First-principles data

| crystal | symmetry | case | method | remark | result |
|---|---|---|---|---|---|
| Ca2Cu3AlGe4 | P-4m2, no. 115 | - | LAK | doubtful: it includes the strain energy of another functional's geometry | formation enthalpy -0.32 eV/atom |
| Rb2KAu3Bi2 | R-3m, no. 166 | +4.5% shear, axes [0001] and [11-20] | TPSSh | - | calculated VBM–CBM gap 1.42 eV |
| Cd5ZnSSe5 | P3m1, no. 156 | (0001) biaxial strain, ε = -3% | TM | - | calculated VBM–CBM gap 0.67 eV |
| TeOI2 | Pmmn, no. 59 | - | HSEsol | - | calculated lowest direct band-gap energy E_dir 1.940 eV |
| CO2 | Pa-3 | - | rVV10 | - | calculated lowest direct band-gap energy E_dir 6.492 eV |
| Ba8Cd3Cu3Zn2 | P1, no. 1 | - | PBEsol | - | electronic DOS in a window of about ±0.4 eV centered on the Fermi energy 0.890 states/eV per atom |
| Bi2Ge2S7 | C2/m, no. 12 | - | LAK | - | absorption edge at α = 10 μm⁻¹ 1.943 eV; reflectivity at 589 nm 29.92 %; index of refraction at 589 nm 3.320; imaginary refractive index (589 nm) 0.537; index of refraction at 193 nm 1.690; imaginary refractive index (193 nm) 1.548 |
| TaCoNiAl5 | Pmm2, no. 25 | - | r2SCAN | - | bulk modulus B 151 GPa |